Calculated properties

Formula & System & Method & Remark & Result \\
\hline
single Ge vacancy in the near-interface region of Al$_{2}$O$_{3}$ on (001)-oriented Ge & 4-fold Ge-coordinated site in Ge, 7.6 Å away from interface 1, where the upper Ge(001) face meets Al$_{2}$O$_{3}$ & HSE06 & one site in one model; not converged with the cell's size; this method missed its lab check & ε(-1/-2) − E$_{VBM}$, Ge 0.11 eV; trap depth below the Ge conduction band, -1/-2 transition 0.55 eV; (-1/-2) charge transition level above the a-Al$_{2}$O$_{3}$ VBM 2.39 eV; CTL (-1/-2) depth below the a-Al$_{2}$O$_{3}$ CBM 3.05 eV \\
initially bare TiN(100), then modified (added H: 1.4 per nm²) & recoil ejection of TiH from the surface, kick along the outward normal to the group TiH as a whole, which has 5 Ti-N bonds to the surface and whose Ti lies 1.75 Å below the highest atom, 0.71 nm² cell at 0 K, one trajectory after a recoil of 8.95 eV & r²SCAN molecular dynamics & - & net rise of the TiH over the first 8.8 fs 0.510 Å; net rise of the TiH over the first 19.3 fs 1.07 Å; net rise of the TiH over the first 29.8 fs 1.53 Å; net rise of the TiH over the first 43.3 fs 2.00 Å; net rise of the TiH over the first 62.8 fs 2.51 Å; net rise of the TiH over the first 88.3 fs 3.02 Å \\